Calculated properties

- CeOS [F4̄3m, cubic]: DFT-PBEsol calculated smallest direct gap 1.187 eV
- InAl₂P₃ [I4̄m2, tetragonal]: PBE0@PBE calculated smallest direct gap 3.173 eV
- Cd₂ZnTe₃ [P3m1, trigonal]: HSE06@PBE calculated smallest direct gap 1.491 eV
- Li₄OI₂, nanosheet, +0.75% in-plane biaxial strain: DFT-HSE06 calculated smallest direct gap 5.620 eV